First-principles data

A neutral magnesium-site vacancy (site 2 of 7) in Mg-Ni-Sn compound Mg14NiSn in Amm2 (32-atom cell, chemical potentials of the pure elements) was studied in DFT (r2SCAN), where its ΔE_f equals 0.87 eV.
A neutral iron-site vacancy (next to 3 Fe and 9 Ni) in Fe-Pd-Ni compound Fe4PdNi7 in P-1 (24-atom cell, chemical potentials of the pure elements) was studied in vdW-DF-cx (remark: doubtful: it includes the strain energy of another functional's geometry), where its ΔE_f equals 2.05 eV.